DFT results

Compound & Space group & Case & Functional & Remark & Result \\
\hline
PtNi3 & Pmmm & +2.4% uniaxial strain along [010], other dimensions held & PBE & - & calculated band gap E_g 0.00 eV \\
As5 Ga6 P1 & P3m1 & (101̄0)-plane biaxial strain: +2.4%, cell clamped out of plane & r2SCAN & - & electron effective mass 0.05 m0 \\
ordered Zr₀.₅Hf₀.₅N & P4/mmm & - & PET-MAD-S 1.6 (machine-learned potential) & - & E_f -1.94 eV atom⁻¹ \\
Ag2 F5 Li1 Na2 & Imm2 & - & PBE & - & cell parameter a 3.231 Å; b 4.825 Å; unit cell dimension c 17.28 Å; theoretical density 4.484 g/cc; mean distance to the closest neighbouring atom 2.284 Å; min. F–1NN distance 2.038 Å \\
Ag1 Au3 Pd2 & C2/m & +1% (001) biaxial strain & r2SCAN & - & volume per atom 16.8 Å^3/atom \\
niobium metal & Im3̄m & - & PW91 & - & density of states within about 0.2 eV of the Fermi energy 1.556 states/eV per atom; avg. Fermi velocity v_F 5.498 10⁵ m/s \\
ordered W₀.₅Mo₀.₅S₂ & P3̄m1 & +1% (0001) biaxial strain & GFN1-xTB (tight binding) & doubtful: it relaxed to a cell whose proportions differ from the given one's by over 8% & E(ε) − E(0) 2.278 meV/atom; ⟨σ_∥⟩ (tension positive) 2.064 GPa \\
Al3 N4 Y1 & Cm & - & B3LYP & - & calculated band gap E_g 4.26 eV \\
As1 Cl1 V1 & - & nanosheet, using the VAsBr cell parameters & LDA & - & density of states within about 0.2 eV of the Fermi energy 1.039 states/eV per atom; spin polarization near E_F 89.36 %; maximum spin magnetic moment on a single atom 0.862 μ_B \\
Ba2 O6 Ru1 Ti1 & Fm3̄m & initial space group: Fm-3m & HSE06 & - & calculated band gap E_g 0.00 eV \\
Ge1 Tl1 Y1 & Cmcm & - & SCAN & - & density of states within about 0.2 eV of the Fermi energy 0.508 states/eV per atom \\
Hg4 Sb1 & R3̄m & - & PBE+D3(BJ) & - & calculated band gap E_g 0.00 eV \\
Ga2NP & R3m & - & PBEsol & - & volume per atom 15.5 Å^3/atom \\
ordered Zn₂Ge₀.₅Si₀.₅O₄ & I4̄ & - & PBEsol & without LO-TO splitting & highest-frequency Γ mode without LO–TO splitting 877 cm-1 \\
Ga1 Sn11 & Cm & (001)-plane biaxial strain: -2.4%, cell clamped out of plane & PBEsol & - & calculated band gap E_g 0.00 eV \\
barium zinc fluoride & R3̄m & P = 5 GPa & PBEsol & - & cell parameter a 4.039 Å; theoretical density 5.506 g/cc; mean distance to the closest neighbouring atom 2.190 Å; min. Ba–1NN distance 2.547 Å; maximum distance from Ba to its first-shell neighbors 2.561 Å; volume change -5.493 % \\